[r2SCAN+rVV10] amorphous SiO2 with 4.1 OH/nm², band of the rock of CH3 bonded to C (mixed with the C-C stretch of CH2 bonded to C and Si; wag of CH2 bonded to C and Si; the lower in wavenumber of 2 such; one mode per cell) at the reacting site before the step O-H* + O-Si(nPr)Cl2* → (O)2Si(nPr)Cl* + HCl (earlier: Si(nPr)Cl3 binds at O-H and loses Cl as HCl), 1.5 nm² cell (remark: one small patch, and a learned potential made the glass): contribution of the assigned motion to the band = 39 %
[r2SCAN+rVV10] β-Si3N4(0001) with 6.0 OH/nm² and 6.0 NH/nm², band of the rock of CH3 bonded to Si (mixed with the antisymmetric Si-C stretch of CH3 bonded to Si; the 2nd highest in wavenumber of 3 such; 2 modes per cell) at the reacting site after the step O-H* + SiMe3(NMe2) → O-SiMe3* + HNMe2, 1.5 nm² cell (remark: the product may have lower forms): contribution of the assigned motion to the band = 60 %